At the mBEEF level, Ag1 Au1 Sn8 (C222) (remark: doubtful: the cell and its end members may not have kept one structure) shows an energy of mixing from AuSn4 and AgSn4 in the Ccce structure of 0.620 meV/atom.